First-principles data

r2SCAN+rVV10 run on petzite Ag3AuTe2 finished: area-weighted mean surface energy from the Wulff construction = 0.48 J/m2, degree of flatness of the equilibrium particle shape = 1, elongation of the Wulff shape = 1
r2SCAN+U run on triclinic Cu1 O6 Y3 in P-1, #2 finished: ρ_calc = 5.50 g/cm^3, decomposition energy (negative if stable) = 34 meV atom⁻¹
r²SCAN run on rhombohedral C2 La1 N2 Zr3 in R-3m, #166 finished: volume per atom = 13.9 Å3/atom
r²SCAN run on Fe5Pt4Au in P4/mmm, (105) surface finished: work function = 4.87 eV
r²SCAN run on orthorhombic As4 Ge3 Te1 Zr4 in Pmm2, #25 finished: volume per atom = 19.7 Å3/atom
r²SCAN run on monoclinic Ge5 N10 O6 Re4 Zn3(111) slab in Cm, #8 (remark: may be polar) finished: surface energy γ = 1.76 J/m2
r2SCAN+rVV10 run on rhombohedral Ac3 Ir1 Mg1 in R3m, #160 finished: ΔHf = -0.37 eV/atom
r2SCAN+rVV10 run on Au3TaTe4 in P-43m finished: ΔHf = -0.19 eV/atom
PBEsol run on Mo6Co5Si2 in C2/m finished: bulk modulus B0 = 288 GPa
r2SCAN+U run on rhombohedral B2 Mn1 O6 Zr1(10-17) slab in R-3, #148 finished: surface energy γ = 1.07 J/m2
HSE06 run on trigonal La1 O6 Sb1 Ti1 in P312, #149 finished: electronic contribution to the dielectric constant = 3.94, frequency of the softest optical mode at the Brillouin-zone center = 112 cm-1, ω_max(Γ) with LO–TO splitting = 733 cm-1
r²SCAN run on monoclinic Co4 Ni1 Pt4(001) slab in C2/m, #12 finished: work function = 5.02 eV